Simulation summary

Calculations on an ordered monolayer of the phosphonic acid C6H7O3P (R-PO(OH)2 → RPO3H* + ½ H2, R = phenyl) on (100) face of bare copper (5.26 molecules/nm², 2 per cell) with rev-vdW-DF2 (remark: this kind of calculation missed its lab check; such tilts were far too large; a proton has passed between the heads, so the equation gives their average form) yield a mean tilt angle θ of the tails relative to the surface normal of 7 °.

With rev-vdW-DF2, we obtain for an ordered monolayer of the sulfonic acid C4H10O3S (R-SO3H → RSO3* + H*, R = butyl, H* on a surface anion) on clean Cu2O(111) surface (4.84 molecules/nm², 3 per cell) (remark: this kind of calculation missed its lab check; such tilts were far too large; a non-stoichiometric surface may be more stable; not every molecule is bonded to the surface; protons moved, so the layer isn't quite the equation's product; includes a rearrangement of the surface) a mean tilt angle θ of the tails relative to the surface normal of 15.3 °.

Calculations on an ordered monolayer of the phosphonic acid C8H19O3P (R-PO(OH)2 → RPO3H* + ½ H2, R = octyl) on clean TiN(100) surface (4.48 molecules/nm², 2 per cell) with rev-vdW-DF2 (remark: this kind of calculation missed its lab check; such tilts were far too large) yield a mean tilt angle θ of the tails relative to the surface normal of 38.5 °.

Calculations on an ordered monolayer of the phosphonic acid C11H25O3P (R-PO(OH)2 → RPO3H* + H*, R = undecyl, H* on a surface anion) on bare monoclinic HfO2(001) (2.53 molecules per nm², 2 per cell) with rev-vdW-DF2 (remark: this kind of calculation missed its lab check; such tilts were far too large; protons moved, so the layer isn't quite the equation's product; includes a rearrangement of the surface) yield a mean tilt angle θ of the tails relative to the surface normal of 63.5 °.

With rev-vdW-DF2, we obtain for an ordered monolayer of the silanetriol C12H25F3O3Si (O-H* + R-Si(OH)3 → O-Si(OH)2R* + H2O, R = 12,12,12-trifluorododecyl) on OH-terminated α-Al2O3(0001) with a bridging OH density of 15.3 nm⁻² (3.41 molecules/nm², 2 per cell) (remark: this kind of calculation missed its lab check; such tilts were far too large; the silanes aren't cross-linked) a mean tilt angle θ of the tails relative to the surface normal of 51 °.

Calculations on an ordered monolayer of the phosphonic acid C8H19O3P (R-PO(OH)2 → RPO3H* + ½ H2, R = octyl) on (110) face of bare molybdenum (4.09 molecules/nm², 2 per cell) with rev-vdW-DF2 (remark: this kind of calculation missed its lab check; such tilts were far too large) yield a mean tilt angle θ of the tails relative to the surface normal of 42.5 °.